Simulation summary

| compound | space group | case | method | remark | result |
|---|---|---|---|---|---|
| beta-Si<sub>3</sub>N<sub>4</sub> | P6<sub>3</sub>/m, hexagonal | Ge<sub>Si</sub>-C<sub>Si</sub> associate, charge +1, spin 1/2, about C1 symmetry, nucleus: Ge with 4 N at 1.80 to 1.90 Å, part of the defect, 3.34 Å from the atom with the most spin | DD-PBE0 on HSE06 geometries | - | e²qQ/h of ⁷³Ge -26.6 MHz; local spin population from Voronoi analysis -0.001 electrons |
| rutile GeO2 | P42/mnm | Si on Ge's site next to a vacancy of O, charge +1, spin 1/2, about C2v symmetry, nucleus: Ge with 5 O at 1.83 to 1.90 Å, with the most spin, mean of 2 alike | PBEsol on HSE06 geometries | this charge is never the stable one | e²qQ/h of ⁷³Ge 16.2 MHz; local spin population from Voronoi analysis 0.202 electrons |
| alpha-quartz SiO2 | P3221 | Ge on Si's site next to interstitial Cu, charge 0, spin 1/2, about C1 symmetry, nucleus: Ge with 4 O at 1.76 to 2.09 Å and 1 Cu at 2.33 Å, part of the defect, 2.33 Å from the atom with the most spin | r2SCAN on HSE06 geometries | this charge is never the stable one | e²qQ/h of ⁷³Ge 41.2 MHz; local spin population from Voronoi analysis 0.240 electrons |
| cubic Y2O3 | Ia-3 | Ge on Y's site next to Si on Y's site, charge +1, spin 1/2, on the Y site with 6 O at a mean 2.28 Å and the Y site with 6 O at a mean 2.28 Å, about C1 symmetry, nucleus: Ge with 3 O at 1.82 to 1.89 Å, part of the defect and with the most spin | DFT-HSE06 | this charge is never the stable one; the sign means little, as η is near 1 | e²qQ/h of ⁷³Ge 21.3 MHz; quadrupole asymmetry parameter 0.90 |
| wurtzite AlN | P6<sub>3</sub>mc, hexagonal | Ti<sub>Al</sub>-Ge<sub>Al</sub> associate, charge -1, spin 1/2, about Cs symmetry, nucleus: Ge with 3 N at 1.96 to 1.98 Å and 1 Ti at 2.62 Å, part of the defect, 2.62 Å from the atom with the most spin | r2SCAN on HSE06 geometries | - | e²qQ/h of ⁷³Ge 62.2 MHz; local spin population from Voronoi analysis 0.043 electrons |
| alpha-Al2O3 | R-3c | Ge on Al's site next to Zr on Al's site, charge -1, spin 1/2, about C3 symmetry, nucleus: Ge with 3 O at 2.00 to 2.01 Å, part of the defect and with the most spin | DD-PBE0 on HSE06 geometries | - | e²qQ/h of ⁷³Ge 138 MHz; local spin population from Voronoi analysis 0.415 electrons |
| A-La<sub>2</sub>O<sub>3</sub> | - | v<sub>O</sub>-Ge<sub>La</sub> associate, charge 0, spin 1/2, on the O site with 4 La at a mean 2.39 Å, about Cs symmetry, nucleus: Ge with 2 O at 1.91 Å, part of the defect and with the most spin | DFT-HSE06 | this charge is never the stable one | e²qQ/h of ⁷³Ge -29.5 MHz; quadrupole asymmetry parameter 0.21; local spin population from Voronoi analysis 0.528 electrons; s-orbital spin population in the atom's PAW sphere 0.009 electrons; p-orbital spin population in the atom's PAW sphere 0.215 electrons; N<sub>d</sub>↑ − N<sub>d</sub>↓ in the atom's PAW sphere 0.003 electrons |
| wurtzite GaN | P63mc | Ge on Ga's site next to interstitial F, charge +1, spin 1/2, about C1 symmetry, nucleus: Ge with 4 N at 1.89 to 1.91 Å, part of the defect, 4.11 Å from the atom with the most spin | DFT-HSE06 | this charge is never the stable one | e²qQ/h of ⁷³Ge -12.5 MHz; quadrupole asymmetry parameter 0.08; local spin population from Voronoi analysis 0.000 electrons |